First-principles data

- amorphous Si0.6Ti0.4O2 on Si: r2SCAN (remark: a learned potential made the glass; this method failed its lab check) gate insulator density ρ_ins 2.410 g/cm3, optical permittivity of the dielectric 2.713
- film of a-Hf0.6Sm0.4O1.8 on GaN: r2SCAN (remark: a learned potential made the glass) gate insulator density ρ_ins 8.362 g/cm3, optical permittivity of the dielectric 4.067
- film of a-Si0.5Ta0.5O1.93N0.21 on 4H-SiC: r2SCAN (remark: a learned potential made the glass) gate insulator density ρ_ins 4.773 g/cm3, optical permittivity of the dielectric 3.144
- film of a-BO1.09N0.27 on 4H-SiC: r2SCAN (remark: a learned potential made the glass) gate insulator density ρ_ins 1.680 g/cm3, optical permittivity of the dielectric 2.234
- amorphous Al0.6Hf0.4O1.03N0.44 on GaN: r2SCAN (remark: a learned potential made the glass) gate insulator density ρ_ins 6.053 g/cm3, optical permittivity of the dielectric 3.970
- film of a-Tb0.8La0.2O1.5 on GaN: r2SCAN (remark: a learned potential made the glass) gate insulator density ρ_ins 7.427 g/cm3, optical permittivity of the dielectric 3.920
- film of a-Zn0.8Ta0.2O1.3 on 1L-WS2: r2SCAN (remark: a learned potential made the glass; this method failed its lab check) gate insulator density ρ_ins 6.205 g/cm3, optical permittivity of the dielectric 3.961
- film of a-Be0.8Hf0.2O1.2 on InGaAs2: r2SCAN (remark: a learned potential made the glass; this method failed its lab check) gate insulator density ρ_ins 4.647 g/cm3, optical permittivity of the dielectric 3.065
- film of a-Sr0.6Zn0.4O on 1L-MoSe2: r2SCAN (remark: a learned potential made the glass; this method failed its lab check) gate insulator density ρ_ins 4.714 g/cm3, optical permittivity of the dielectric 3.504
- film of a-Al0.6B0.4O1.5 on GaN: r2SCAN (remark: a learned potential made the glass) gate insulator density ρ_ins 2.361 g/cm3, optical permittivity of the dielectric 2.344
- film of a-Hf0.7Ta0.3O1.84N0.2 on GaN: r2SCAN (remark: a learned potential made the glass) gate insulator density ρ_ins 8.563 g/cm3, optical permittivity of the dielectric 4.348
- film of a-Hf0.6Al0.4O1.8 on 1L-MoTe2: r2SCAN (remark: a learned potential made the glass; this method failed its lab check) gate insulator density ρ_ins 6.799 g/cm3, optical permittivity of the dielectric 3.499
- amorphous Hf0.9Ta0.1O1.49N0.37 on GaN: r2SCAN (remark: a learned potential made the glass) gate insulator density ρ_ins 9.158 g/cm3, optical permittivity of the dielectric 4.715
- film of a-Si0.7B0.3O1.85 on 1L-WSe2: r2SCAN (remark: a learned potential made the glass; this method failed its lab check) gate insulator density ρ_ins 2.131 g/cm3, optical permittivity of the dielectric 2.112
- film of a-Zr0.9Al0.1O1.67N0.19 on GaN: r2SCAN (remark: a learned potential made the glass) gate insulator density ρ_ins 5.091 g/cm3, optical permittivity of the dielectric 4.628
- film of a-Sc0.5Si0.5O1.07N0.46 on 4H-SiC: r2SCAN (remark: a learned potential made the glass) gate insulator density ρ_ins 3.062 g/cm3, optical permittivity of the dielectric 3.646
- amorphous Sn0.6Hf0.4O1.45N0.36 on GaN: r2SCAN (remark: a learned potential made the glass) gate insulator density ρ_ins 7.338 g/cm3
- film of a-Zr0.6Hf0.4O2 on GaP: r2SCAN (remark: a learned potential made the glass; this method failed its lab check) gate insulator density ρ_ins 6.857 g/cm3, optical permittivity of the dielectric 4.459
- film of a-Ta0.7P0.3O2.5 on InGaSb2: r2SCAN (remark: a learned potential made the glass; this method failed its lab check) gate insulator density ρ_ins 5.096 g/cm3, optical permittivity of the dielectric 3.186
- amorphous Si0.7Al0.3O1.13N0.48 on GaN: r2SCAN (remark: a learned potential made the glass) gate insulator density ρ_ins 2.462 g/cm3, optical permittivity of the dielectric 2.621
- film of a-Al0.7B0.3O1.5 on GaN: r2SCAN (remark: a learned potential made the glass) gate insulator density ρ_ins 2.509 g/cm3, optical permittivity of the dielectric 2.416
- film of a-Sc0.7B0.3O1.5 on 4H-SiC: r2SCAN (remark: a learned potential made the glass) gate insulator density ρ_ins 2.957 g/cm3, optical permittivity of the dielectric 3.350
- film of a-Ti0.6Be0.4O1.6 on 1L-WS2: r2SCAN (remark: a learned potential made the glass; this method failed its lab check) gate insulator density ρ_ins 3.174 g/cm3, optical permittivity of the dielectric 4.152
- film of a-Si0.6Y0.4O1.8 on 3C-SiC: r2SCAN (remark: a learned potential made the glass; this method failed its lab check) gate insulator density ρ_ins 3.371 g/cm3, optical permittivity of the dielectric 2.728